Calculated properties

When As substituting for O (site 3 of 3) in Ba5Ta4O15 (space group P-3m1) (1 in 15) is calculated with LDA (remark: doubtful), the net spin moment of the cell is 0.006 μB and the largest spin moment on one atom is 0.002 μB.